PF3 adsorbed on the Mo(110) surface precovered with 6.8 × 10^14 O atoms/cm², simulation cell of 1.75 nm² in the surface plane by optB88-vdW//rev-vdW-DF2 (remark: the same calculation in rev-vdW-DF2 missed its lab check on clean surfaces; the clean surface's cell may differ in width) => change in adsorbate binding energy from the clean surface (positive = weakened, negative = strengthened) 0.12 eV
Rh(CH2CHCH2)2 adsorbed on Rh(111) precovered with 5.7 CO per nm², 1.57 nm² cell by RPBE//rev-vdW-DF2 (remark: the same calculation in rev-vdW-DF2 missed its lab check on clean surfaces; the clean surface's cell may differ in width) => change in adsorbate binding energy from the clean surface (positive = weakened, negative = strengthened) 0.35 eV
CH3C(O)CHC(CH2)O adsorbed on Ru(0001) precovered with 15.7 Si per nm², 1.59 nm² cell by optB88-vdW//rev-vdW-DF2 (remark: the same calculation in rev-vdW-DF2 missed its lab check on clean surfaces; the search may have missed a lower arrangement of the layer; the clean surface's cell may differ in width) => change in adsorbate binding energy from the clean surface (positive = weakened, negative = strengthened) -0.42 eV
NH2NH adsorbate on Ir(111) precovered with acetylacetonate (acac) at an areal density of 1.9 nm⁻², 1.61 nm² cell, acac: acetylacetonate by optB88-vdW//rev-vdW-DF2 (remark: the same calculation in rev-vdW-DF2 missed its lab check on clean surfaces; the clean surface's cell may differ in width) => change in adsorbate binding energy from the clean surface (positive = weakened, negative = strengthened) 0.32 eV
MoF6 on Si-terminated tetragonal MoSi2(112) with 19.4 preadsorbed Mo atoms per nm², simulation cell of 1.24 nm² in the surface plane by r2SCAN+rVV10//rev-vdW-DF2 (remark: the same calculation in rev-vdW-DF2 missed its lab check on clean surfaces; the surface itself rearranges; the layer rearranges into a lower form than its reference; an adsorbed state may be short-lived; a ligand has nearly left the adsorbed molecule; it binds differently on the clean surface) => change in adsorbate binding energy from the clean surface (positive = weakened, negative = strengthened) -3.00 eV
SiH2Cl2 on Si-terminated C54 TiSi2(111) with 8.8 preadsorbed Si atoms per nm², simulation cell of 1.36 nm² in the surface plane by RPBE//rev-vdW-DF2 (remark: the same calculation in rev-vdW-DF2 missed its lab check on clean surfaces; an adsorbed state may be short-lived; it binds differently on the clean surface) => change in adsorbate binding energy from the clean surface (positive = weakened, negative = strengthened) -0.14 eV
AlH(CH3) adsorbed on Al-terminated θ-CuAl2(001) precovered with 2.2 hfac per nm², 1.83 nm² cell, hfac: hexafluoroacetylacetonate by optB88-vdW//rev-vdW-DF2 (remark: the same calculation in rev-vdW-DF2 missed its lab check on clean surfaces; the layer rearranges into a lower form than its reference; the search may have missed a lower arrangement of the layer; the clean surface's cell may differ in width) => change in adsorbate binding energy from the clean surface (positive = weakened, negative = strengthened) -0.26 eV
NiCp adsorbed on Al/Ni-terminated NiAl(110) precovered with 12.2 Al per nm², 1.64 nm² cell by RPBE//rev-vdW-DF2 (remark: the same calculation in rev-vdW-DF2 missed its lab check on clean surfaces; the clean surface's cell may differ in width; it binds differently on the clean surface) => change in adsorbate binding energy from the clean surface (positive = weakened, negative = strengthened) -0.50 eV
Ni(CH2CHCH2)Cp adsorbed on Ni/Si-terminated NiSi(111) precovered with 13.0 Si per nm², simulation cell of 1.16 nm² in the surface plane by RPBE//rev-vdW-DF2 (remark: the same calculation in rev-vdW-DF2 missed its lab check on clean surfaces; it binds differently on the clean surface) => change in adsorbate binding energy from the clean surface (positive = weakened, negative = strengthened) 0.92 eV
Al(CH3)3 adsorbed on Al-terminated RuAl(100) precovered with 16.7 F per nm², 1.07 nm² cell by RPBE//rev-vdW-DF2 (remark: the same calculation in rev-vdW-DF2 missed its lab check on clean surfaces; the surface itself rearranges; an adsorbed state may be short-lived; it binds differently on the clean surface) => change in adsorbate binding energy from the clean surface (positive = weakened, negative = strengthened) 0.74 eV